{"formula": "Co₁₀NiAg", "sg": "P3m1", "xc": "PET-OMat-S (machine-learned potential)", "Voigt–Reuss–Hill shear modulus [GPa]": 76.34, "E_Hill [GPa]": 199.4, "elastic modulus C11 [GPa]": 299.5, "elastic modulus C12 [GPa]": 135.4, "elastic modulus C13 [GPa]": 91.74, "elastic modulus C33 [GPa]": 309.2}
{"formula": "As4S3Te3", "sg": "R3m", "xc": "PBE+D3(BJ)", "Voigt–Reuss–Hill shear modulus [GPa]": 25.28, "E_Hill [GPa]": 63.81, "elastic modulus C11 [GPa]": 104.5, "elastic modulus C12 [GPa]": 40.16, "elastic modulus C13 [GPa]": 24.66, "elastic modulus C33 [GPa]": 49.09}
{"formula": "rock-salt InN", "sg": "Fm-3m", "xc": "r2SCAN+SOC", "Voigt–Reuss–Hill shear modulus [GPa]": 109.6, "E_Hill [GPa]": 274.7, "elastic modulus C11 [GPa]": 292.7, "elastic modulus C12 [GPa]": 132.3, "elastic modulus C44 [GPa]": 135.0}
{"formula": "BaIn₂SiGe", "sg": "I4mm", "xc": "SevenNet-0 (machine-learned potential)", "Voigt–Reuss–Hill shear modulus [GPa]": 6.53, "E_Hill [GPa]": 18.55, "elastic modulus C11 [GPa]": 47.55, "elastic modulus C12 [GPa]": 30.17, "elastic modulus C13 [GPa]": 33.08, "elastic modulus C33 [GPa]": 65.44}
{"formula": "TiTaMo₄", "sg": "Amm2", "xc": "PET-OMat-S (machine-learned potential)", "Voigt–Reuss–Hill shear modulus [GPa]": 62.26, "E_Hill [GPa]": 170.1}
{"formula": "SnTaGe₂", "sg": "P3m1", "xc": "PET-OMAD-S (machine-learned potential)", "Voigt–Reuss–Hill shear modulus [GPa]": 6.29, "E_Hill [GPa]": 18.17, "elastic modulus C11 [GPa]": 65.36, "elastic modulus C12 [GPa]": 42.57, "elastic modulus C13 [GPa]": 69.97, "elastic modulus C33 [GPa]": 107.6}
{"formula": "VCo₂Si₆", "sg": "P3̄m1", "xc": "MACE-MPA-0 (machine-learned potential)", "Voigt–Reuss–Hill shear modulus [GPa]": 61.55, "E_Hill [GPa]": 160.1, "elastic modulus C11 [GPa]": 229.7, "elastic modulus C12 [GPa]": 111.1, "elastic modulus C13 [GPa]": 91.43, "elastic modulus C33 [GPa]": 174.2}
{"formula": "Na₂YTe₂F", "sg": "Cmmm", "xc": "SevenNet-0 (machine-learned potential)", "Voigt–Reuss–Hill shear modulus [GPa]": 15.89, "E_Hill [GPa]": 40.62, "Voigt-Reuss-Hill Poisson ratio ν_VRH": 0.278, "aggregate compressional wave velocity VP [km s⁻¹]": 3.658, "isotropic aggregate VS [km s⁻¹]": 2.029, "Debye temperature from elastic constants [K]": 218.2}